{"compound": "β-phase Si₃N₄ (0001) surface with areal densities of 6.0 NH₂/nm² and 6.0 NH/nm²", "system": "band of the rock of NH2 bonded to Hf and Si (one mode per cell) at the reacting site after the step N-HfCl3* + NH3 → N-HfCl2(NH2)* + HCl (earlier: HfCl4 binds at N-H and loses Cl as HCl), 1.5 nm² per periodic cell", "method": "PBEsol", "remark": "such values missed their lab check in r2SCAN+rVV10; the product may have lower forms; less sure, as it couples to atoms that were held", "harmonic wavenumber [cm-1]": 815}
{"compound": "W (110), bare", "system": "reaction PhCOOH → C7H5O2* + H* (by C-H scission; PhCOOH = benzoic acid), in-plane cell area 1.13 nm²", "method": "optB88-vdW//r²SCAN+rVV10", "remark": "r2SCAN+rVV10 missed its lab check on barriers", "activation barrier (from the adsorbed state) [eV]": 0.97, "transition-state energy (relative to the separated reactants) [eV]": -2.45}
{"compound": "tetragonal (P42/nmc) Hf0.5Zr0.5O2 with Si on 6.25% of the cation sites", "system": "clamped to the polar phase's (111) plane at -3% biaxial strain, in its own lowest orientation, one quasi-random Hf15Zr15Si2O64 cell", "method": "r²SCAN+rVV10", "remark": "the tetragonal cell is distorted, and is tetragonal only on average", "mean Born effective charge of Si [e]": 3.92, "mean Born effective charge of Hf [e]": 5.20, "mean Born effective charge of Zr [e]": 5.25, "mean Born effective charge of O [e]": -2.57}
{"compound": "anatase titanium(IV) oxide", "system": "substitutional carbon impurity at the titanium site", "method": "r²SCAN", "remark": "this charge state isn't settled", "distance from the C atom to its nearest neighbour, O (charge +4) [Å]": 1.27, "displacement of the C atom from the lattice site (charge +4) [Å]": 1.19, "distance from the C atom to its nearest neighbour, O (charge +3) [Å]": 1.27, "displacement of the C atom from the lattice site (charge +3) [Å]": 1.15, "distance from the C atom to its nearest neighbour, O (charge 0) [Å]": 1.27, "displacement of the C atom from the lattice site (charge 0) [Å]": 1.16}
{"compound": "substitutional F at the Si site 3.0 Å below the Co/Si-terminated CoSi(100) surface", "system": "F displaced from the lattice site after relaxation", "method": "r²SCAN+rVV10 on rescaled rev-vdW-DF2 geometries", "remark": "the same calculation in rev-vdW-DF2 missed its lab check on pure metals; the slab may have a lower magnetic state", "segregation energy (from the like site 4.4 Å deep, negative if this site is favored) [eV]": -0.44}
{"compound": "amorphous indium zinc oxide with an atomic In:Zn ratio of 1:1", "system": "In atom (bonded to 6 O at 2.06 to 2.58 Å), pristine, quenched model 3", "method": "HSE06 on r²SCAN geometries", "remark": "such values missed their lab check, which had only other elements; a learned potential made the glass; the sign means little, as η is near 1", "quadrupole coupling C_Q of ¹¹⁵In [MHz]": 279}
{"compound": "Ir(111) with adsorbed CH₂CHI", "method": "detailed balance with unit sticking on optB88-vdW//rev-vdW-DF2", "remark": "the same calculation in rev-vdW-DF2 missed its lab check on binding energies; some starts fell apart, so it may be short-lived", "log10 of the desorption rate constant in s⁻¹ (200 °C)": -0.7, "log10 of the desorption rate constant in s⁻¹ (300 °C)": 2.5, "log10 of the desorption rate constant in s⁻¹ (400 °C)": 4.7}
{"compound": "free-standing (100) slab of tetragonal (P42/nmc) ZrO₂ with 16 cation layers", "system": "bare slab, Miller indices for a 3.6 × 3.6 × 5.2 Å cell", "method": "r²SCAN on r²SCAN+rVV10 geometries", "remark": "not checked against measurements", "surface energy (mean of both faces) [J/m2]": 1.39, "energy relative to the bulk monoclinic (P21/c) phase [meV per cation]": 282.9, "energy of the crystal that it was cut from relative to the bulk monoclinic (P21/c) phase [meV per cation]": 79.8, "magnitude of the difference between its faces' vacuum levels [eV]": 0.00}
{"compound": "Ge(100)-2×1 with both atoms of every dimer capped by a single H", "system": "reaction Ge-H* + InMe3 → Ge-InMe2* + CH4 (ligand exchange on a hydrogen-ended surface), in-plane supercell area 1.28 nm²", "method": "transition-state theory on ωB97M-V//r²SCAN+rVV10 with a CCSD(T) cluster correction", "remark": "not checked against measurements", "log10 of the rate constant of crossing the barrier in s⁻¹ (from the adsorbed state, 300 °C)": 2.9, "log10 of the rate constant of crossing the barrier in s⁻¹ (from the adsorbed state, 400 °C)": 4.3}
{"compound": "wurtzite AlN with Ca on 16.7% of the cation sites and Hf on 16.7% of the cation sites", "system": "(0001) film at -3% biaxial strain, one quasi-random Al32Ca8Hf8N48 cell", "method": "r²SCAN+rVV10", "remark": "not checked against measurements", "longitudinal sound speed along c at open circuit [km/s]": 7.87}
{"compound": "Ti-doped Σ7 (213̄0)[0001] symmetric tilt grain boundary of hcp Ru", "system": "on a Ru site at a distance of 2.7 Å from the grain boundary plane, 1 solute atom per 0.61 nm² of boundary", "method": "r²SCAN", "remark": "this method missed its lab check", "segregation energy from a substitutional site in bulk Ru (negative if bound) [eV]": -0.54}
{"compound": "free-standing (100) slab of polar orthorhombic (Pca21) HfO₂ with 6 cation layers", "system": "bulk P along [001], H₂O surface density of 4 per 25 Å² on each of the two faces", "method": "r²SCAN on r²SCAN+rVV10 geometries", "remark": "the same calculation in r2SCAN+rVV10 missed its lab check", "surface energy (mean of both faces, relative to the crystal and free H2O at 0 K) [J/m2]": -1.00, "energy change from the bare film (per H2O taken up, negative if favorable) [eV]": -1.066}
{"compound": "surface step Si₃H₈* + Br* ⟶ SiH₃SiH₂SiH₂* + HBr* on tetragonal MoSi₂(112) terminated by Si", "method": "optB88-vdW//rev-vdW-DF2", "remark": "not checked against measurements", "reaction energy (each species adsorbed separately) [eV]": 0.68}
{"compound": "the reaction CH3CHC* → CH2CHC* + H* on Co(0001)", "method": "rev-vdW-DF2", "C-H distance in the transition state (breaking bond) [Å]": 1.57, "magnitude of the transition state's imaginary frequency (rigid slab) [cm-1]": 969, "net Bader charge on the adsorbate in the transition state [e]": -0.69, "zero-point correction to the forward barrier [eV]": -0.17}
{"compound": "OsAl", "space_group": "Pm3̄m", "system": "interstitial chlorine, energetically preferred site, Cl with 2 Al and 4 Os neighbors, HCl as the Cl source, H₂ released", "method": "PBEsol on rescaled r²SCAN geometries", "remark": "not checked against measurements", "solution energy (without zero-point energy) [eV]": 6.58, "solution energy (with zero-point energy from r2SCAN) [eV]": 6.60}
{"compound": "aqueous half-reaction [MoOF4(HF)] + H⁺ + e⁻ ⇌ [MoF5(H2O)]", "method": "r²SCAN-D4/SMD//B3LYP-D4 with no outer waters", "remark": "the same calculation in ωB97M-V/SMD missed its lab check; the method's mean absolute error on like measurements is 0.26 V", "standard reduction potential vs SHE [V]": 0.07}
{"compound": "amorphous phase of In-Ga-Zn-O with 1:3:6 cation stoichiometry", "system": "O atom (bonded to 1 Ga and 3 Zn; 2.48 Å from the defect) at an O vacancy (charge 0; the missing O was bonded to 1 Ga and 3 Zn; nearest metals Zn at 1.5 Å, Zn at 1.6 Å, Zn at 1.9 Å, Ga at 2.6 Å and Zn at 3.1 Å)", "method": "HSE06 on r²SCAN geometries", "remark": "such values missed their lab check; a learned potential made the glass; includes a lasting rearrangement of the glass; the sign means little, as η is near 1", "quadrupole coupling C_Q of ¹⁷O [MHz]": -2.25}
{"compound": "molybdenum", "space_group": "Im3̄m", "system": "freestanding 0.73-nm-thick (111)-oriented thin film, at 300 K, for charge transport in the [101̄] direction in a slab of 8 atomic planes", "method": "PBEsol + non-self-consistent spin-orbit coupling on rescaled r²SCAN geometries", "remark": "not checked against measurements", "ballistic conductance per width (Fermi level shifted by -0.2 eV) [G₀/nm]": 6.91, "ballistic conductance per width (Fermi level shifted by -0.1 eV) [G₀/nm]": 6.99, "ballistic conductance per width (Fermi level shifted by +0.1 eV) [G₀/nm]": 4.49, "ballistic conductance per width (Fermi level shifted by +0.2 eV) [G₀/nm]": 4.59}
{"compound": "gas-phase reaction Sn(CF3)Cl3 → SnCl3 + CF3", "method": "r²SCAN-D4//PBE0-D3(BJ)", "bond dissociation enthalpy at 298 K [kJ/mol]": 210.6}
{"compound": "homogeneous gas reaction in which MoF₆ and Al(C₂H₅)₃ swap ligands to yield Mo(C₂H₅)F₅ and Al(C₂H₅)₂F", "method": "transition-state theory with Eckart tunneling on PW6B95-D3(BJ)//ωB97X-D3(BJ)", "remark": "not checked against measurements", "log10 of the rate constant in cm³ molecule⁻¹ s⁻¹ (100 °C, high-pressure limit)": -13.6, "log10 of the rate constant in cm³ molecule⁻¹ s⁻¹ (200 °C, high-pressure limit)": -13.9, "log10 of the rate constant in cm³ molecule⁻¹ s⁻¹ (300 °C, high-pressure limit)": -14.1, "log10 of the rate constant in cm³ molecule⁻¹ s⁻¹ (400 °C, high-pressure limit)": -14.2}
{"compound": "hydrogen-occupied oxygen vacancy (one H) in a-In-Ga-Zn-O, metal atomic ratio In:Ga:Zn = 1:1:2", "system": "charge state q = +1, hydrogen forming 1.67 and 1.72 Å bonds to Zn and a bond of 2.36 Å to In, with its nearest O at 2.71 Å", "method": "r²SCAN", "remark": "a learned potential made the glass; this method's wavenumbers just missed their lab check", "highest harmonic wavenumber of H [cm-1]": 1530, "Bader charge of H [e]": -0.45}
{"compound": "free-standing 1T-SnSe₂ monolayer with O at the Se site", "method": "dielectric-dependent range-separated hybrid r²SCAN", "most stable charge with Fermi level in mid gap [e]": 0.00, "only stable charge [e]": 0.00}
{"compound": "the gas-phase dissociative electron attachment e⁻ + PH2(iPr) → PH2 + iPr⁻", "method": "ωB97M-V//ωB97X-D3(BJ)", "remark": "not checked against measurements", "thermochemical threshold energy at 0 K [eV]": 3.13}
{"compound": "SrF₂(111) slab", "system": "reaction Sr(acac)2* → Sr vacancy + Sr(acac)2(g) at a top Sr atom (originally bonded to 7 F), 1.29 nm² slab cell", "method": "HSE06-D3(BJ)//r²SCAN+rVV10", "remark": "not checked against measurements; crowded by its periodic images", "desorption energy of the etch product [eV]": 5.05}